First-principles data

HSE06 on r2SCAN geometries predicts that an O atom (bonded to 1 In and 3 Zn; 3.73 Å from the defect) at interstitial H (charge +1; as a hydroxyl; nearest metals Zn at 2.3 Å, Zn at 2.5 Å, Ga at 2.5 Å, In at 2.9 Å and Ga at 3.0 Å) in amorphous In-Ga-Zn oxide (In:Ga:Zn = 1:1:2) (remark: such values missed their lab check; a learned potential made the glass) has a ¹⁷O quadrupolar coupling constant C_Q of 2.17 MHz.

r2SCAN on r2SCAN+rVV10 geometries gives a C atom (in C9H17N2O3Zr; bonded to H, 2 C and Zr; C-C 1.39 to 1.41 Å, C-Zr 2.55 Å) of the adsorbed product of the step O-Zr(C5H5)(NMe2)2* + O3 → O-Zr(NMe2)2(C5H5O3)* (earlier: ZrCp(NMe2)3 binds at O-H and loses NMe2 as HNMe2) on monoclinic ZrO2(-111) hydroxylated to 4.5 bridged OH groups/nm² (coverage 0.75 per nm²) (remark: the product may have lower forms) a Bader effective charge of carbon in the ground state of -0.20 e, a Bader charge of C with the core hole (hole charge included) of -1.26 e and a number of electrons gained by the adsorbate on core-hole formation from Bader analysis, which overestimates the charge transfer of 0.20.

LAK on r2SCAN geometries gives an In atom (bonded to 5 O at 2.03 to 2.29 Å) in amorphous InGaZnO4 (cooled at 270 K/ps) (defect-free, quenched sample 3) (remark: such values missed their lab check, which had only other elements; a learned potential made the glass) a C_Q(¹¹⁵In) of -226 MHz.

PBEsol ΔSCF on r2SCAN+rVV10 geometries gives a surface Si atom (bonded to 4 Ni and Si, and to P of the adsorbate; 0.1 Å above the adsorbate-free surface's top heavy atom; one of 2 alike) beside reacted PH3 (split into PH2 (on Si) and H (on Si)) on bare (010) surface of NiSi (space group Pnma, b < a and b < c) (coverage 0.89 per nm²) (remark: its lab check passed, but had no case like this; the thin slab distorts; the surface is metastable, as it has a lower form; other products may be lower) a Si 2p3/2 core-electron binding energy (CEBE) from EF on a scale anchored to one measured line of 99.69 eV and a binding energy offset of the silicon 2p3/2 photoemission peak from the substrate's own peak of -0.08 eV.

r2SCAN-D4//ωB97X-D3(BJ) predicts that the gas-phase electron-impact dissociative ionization e + Y(OH)2 → Y(OH)⁺ + OH + 2e (remark: not checked against measurements) has a thermochemical threshold Eth(0 K) of 11.06 eV.

r2SCAN+rVV10 gives substitutional silicon at the Hf site in the 180° polarization domain wall lying on (010) in Pca2_1 HfO2 (with the tetragonal pattern reversed and the polar layers in register, which is locally Pbca, at +1% biaxial strain across the polar axis, charge 0, defect at (0, 0, 0) of the non-polar parent's cell, one defect per 53 Å² of wall) a d_min(Si) at the lowest-energy domain-wall site of 1.73 Å, a net atomic charge of Si from Bader analysis, most stable site at the DW of 3.29 e, a minimum bond length at Si in the domain where the defect is lowest in energy of 1.72 Å and a Bader charge of Si in its preferred domain of 3.29 e.

r2SCAN+rVV10 gives a short-circuited Mo(110)/Hf0.5Zr0.5O2(001)/Mo(110) capacitor with a polar Pca2_1 film (8 cation planes thick, ordered alloy, bcc Mo strained to fit the film, abrupt single-domain model, polarization counted from cubic fluorite, with 1 O added for each outermost cation at its top interface, polarized toward the top interface, at the interface that the polarization points toward) (remark: not checked against measurements) a N_contacts/A for Zr(film)–Mo(electrode) of 12.6 per nm², a shortest distance from a film zirconium atom to an electrode molybdenum atom of 3.01 Å and an average Zr–Mo contact length (Zr in the film, Mo in the electrode) of 3.32 Å.

PBEsol ΔSCF on r2SCAN+rVV10 geometries predicts that a C atom (bonded to 3 H and C; one of 6 alike) of intact adsorbed La(iPrCp)3 on silanol-terminated SiO2 (α-cristobalite, (101) face) with 4.9 single ≡Si–OH sites per nm² (coverage 0.61 per nm²) (remark: not checked against measurements) has a core-level C 1s binding-energy shift (relative to C bonded to 3 H and C in gaseous La(iPrCp)3, 1.52 Å from its heavy neighbour) of -0.45 eV.